Simulation summary

| formula | case | functional | remark | isotropic hyperfine parameter a for ²⁷Al [MHz] | axial part b of the aluminum-27 hyperfine interaction (A∥ = A_iso + 2b) [MHz] |
|---|---|---|---|---|---|
| corundum (Al2O3) | pair made of a native O interstitial and a native O interstitial (O_i–O_i), charge -1, spin 1/2, about C1 symmetry, nucleus: Al with 6 O at 1.84 to 2.04 Å, 1.85 Å from the atom with the most spin | DD-PBE0 on HSE06 geometries | this charge is never the stable one; the isotropic part lacks core polarization | -30.9 | -0.86 |
| AlN | pair made of a N vacancy and C substituting for N (VN–CN), charge +3, spin 1/2, about Cs symmetry, nucleus: Al with 2 N at 1.80 Å and 1 C at 1.89 Å, 1.89 Å from the atom with the most spin | DD-PBE0 on HSE06 geometries | the isotropic part lacks core polarization | -42.0 | -1.37 |